[r2SCAN] RuV2WO10 in Pmn21, +3% biaxial strain in the (001) plane (remark: doubtful): strain energy Es = 11.68 meV/atom
[PBEsol] ScInGaN3 in P3m1, no. 156, -0.8% biaxial strain in the (10-10) plane: strain energy Es = 2.016 meV/atom, mean in-plane stress σ∥ (positive = tensile) = -3.340 GPa
[MACE-MPA-0 (machine-learned potential)] CuAlTi2O6 in R3, no. 146, +2.4% biaxial strain in the (0001) plane: strain energy Es = 14.79 meV/atom, mean in-plane stress σ∥ (positive = tensile) = 9.460 GPa
[PET-MAD-S 1.6 (machine-learned potential)] GaAl2N3 in P3m1, no. 156, -0.5% biaxial strain in the (0001) plane: strain energy Es = 0.744 meV/atom, mean in-plane stress σ∥ (positive = tensile) = -2.239 GPa